First-principles data

Hf0.5Zr0.5O2 (polar orthorhombic, Pca2_1) co-doped with La on 6.25% and Y on 6.25% of cation sites, with charge-compensating vacancies on 3.12% of the O sublattice, mechanically free, single Hf14Zr14La2Y2O62 SQS, monodomain, long axis as 1, polarization as 3, sign of P taken from the fluorite reference by LDA (remark: not checked against measurements) => stiffness matrix element C11 351 GPa, stiffness matrix element C22 377 GPa, stiffness matrix element C33 379 GPa, stiffness matrix element C23 142 GPa, stiffness matrix element C13 137 GPa, stiffness matrix element C12 153 GPa